Simulation summary

When orthorhombic AgCl2K5O2 [Cmmm, orthorhombic] is calculated with r2SCAN+rVV10, the ΔHf is -1.6 eV/atom. We ran r²SCAN on orthorhombic Pd3Zn [Pmmn, orthorhombic] and found that its ΔHf is -0.3 eV/atom. When monoclinic Cl9K2Zr3 [C2/m, monoclinic] is calculated with r2SCAN+rVV10, the ΔHf is -2.1 eV/atom. We ran r²SCAN on BaNb2Xe5F22 [Fmmm] and found that its ΔHf is -2.1 eV/atom. When tetragonal Ir4MnTi5 [P4/mmm, tetragonal] is calculated with r²SCAN, the ΔHf is -0.8 eV/atom. We ran r²SCAN on tetragonal Al2Co4ScTi [P4/mmm, tetragonal] and found that its ΔHf is -0.5 eV/atom. We ran r²SCAN on cubic HfIrMnTi [F-43m, cubic] and found that its ΔHf is -0.6 eV/atom. When tetragonal As2Co4Mg [P42/mnm, tetragonal] is calculated with r²SCAN, the ΔHf is -0.1 eV/atom. When orthorhombic Ni2Se [Cmcm, orthorhombic] is calculated with r2SCAN+rVV10, the ΔHf is -0.2 eV/atom. We ran r2SCAN+rVV10 on monoclinic F8O2SbTc [P21/c, monoclinic] and found that its ΔHf is -2.2 eV/atom. We ran r²SCAN on monoclinic Ag4CaMg [C2/m, monoclinic] and found that its ΔHf is -0.1 eV/atom. We ran r²SCAN on cubic Cr2NiTe4 [Fd-3m, cubic] and found that its ΔHf is -0.4 eV/atom. When orthorhombic AlPdSr [Pbcm, orthorhombic] is calculated with r²SCAN, the ΔHf is -0.7 eV/atom. When orthorhombic Cs2I4Zn [Pnma, orthorhombic] is calculated with r2SCAN+rVV10, the ΔHf is -1.4 eV/atom. We ran r2SCAN+rVV10 on Y4MgTe5 [I4/m] and found that its ΔHf is -1.4 eV/atom. We ran r²SCAN on hexagonal Hf6MnSe2 [P-62m, hexagonal] and found that its ΔHf is -0.5 eV/atom. We ran r²SCAN on monoclinic Pd2Se3 [C2/m, monoclinic] and found that its ΔHf is -0.2 eV/atom. When rhombohedral Mg7Sr6 [R-3m, rhombohedral] is calculated with r²SCAN, the ΔHf is 0.0 eV/atom. When Ba8Sr6Ir [R-3] is calculated with r²SCAN, the ΔHf is -0.1 eV/atom. When Rb2TiCl4F2 [C2/m] is calculated with r2SCAN+rVV10, the ΔHf is -2.6 eV/atom. We ran r²SCAN on cubic GaMgNiRh [F-43m, cubic] and found that its ΔHf is -0.5 eV/atom. When tetragonal Ga2LaPt2 [I4/mmm, tetragonal] is calculated with r²SCAN, the ΔHf is -1.0 eV/atom. We ran r2SCAN+rVV10 on AgTeSe2 [Pmn21] and found that its ΔHf is 0.0 eV/atom. When Pd7P3 [R-3] is calculated with r²SCAN, the ΔHf is -0.5 eV/atom. When cubic Ga7Sc [Fm-3m, cubic] is calculated with r²SCAN, the ΔHf is -0.1 eV/atom. When monoclinic Ag2Cu4Sr3 [C2/m, monoclinic] is calculated with r²SCAN, the ΔHf is -0.1 eV/atom. When rhombohedral Cl18KLaNb6 [R3, rhombohedral] is calculated with r2SCAN+rVV10, the ΔHf is -1.9 eV/atom. When K2EuO3 [C2/c] is calculated with r²SCAN, the ΔHf is -2.1 eV/atom. We ran r²SCAN on KOsSbO6 [Imma] and found that its ΔHf is -1.4 eV/atom. We ran r²SCAN on orthorhombic La3Rh4Sb4 [Immm, orthorhombic] and found that its ΔHf is -1.0 eV/atom. We ran r2SCAN+rVV10 on C20H12Ag2O4 [C2/c] and found that its ΔHf is -0.1 eV/atom. When rhombohedral CuS3Sb [R-3, rhombohedral] is calculated with r2SCAN+rVV10, the ΔHf is -0.2 eV/atom.